Computed values

[r²SCAN] Rh4YLa (#216): real part of the dielectric function at 633 nm = -13, imaginary part of the dielectric function at 633 nm = 28
[r²SCAN] La4ScZn (P4/mmm): real part of the dielectric function at 633 nm = -10, imaginary part of the dielectric function at 633 nm = 23
[r²SCAN] In4Ag3PdBa2 (#115): real part of the dielectric function at 633 nm = -13, imaginary part of the dielectric function at 633 nm = 13
[r²SCAN] Hf2C (Fd-3m): real part of the dielectric function at 633 nm = -0.86, imaginary part of the dielectric function at 633 nm = 16